formula & symmetry & case & functional & remark & E$_{form}$ [eV] \\
\hline
NbWCrN3 & Cm & neutral Cr-on-Nb antisite, 24-atom cell, from the pure elements & MACE-MPA-0 (machine-learned potential) & - & 1.6 \\
CdHg$_5$S$_6$ & P1 & neutral $\mathrm{v_{Hg}}$ center (site 3 of 3), 24-atom cell, μ$_i$ = μ$_i$(pure element) & HSE06+D3(BJ) & doubtful: it includes the strain energy of another functional's geometry & 3.4 \\
Mo2IrRh5 & Amm2 & neutral Rh vacancy (site 3 of 3), 32-atom cell, from the pure elements & r2SCAN meta-GGA & - & 2.4 \\
Pt$_2$Au$_{13}$ & P$\bar{1}$ & neutral $\mathrm{Pt_{i}}$ center, 30-atom host supercell, Pt-rich regime & r2SCAN meta-GGA & - & 3.6 \\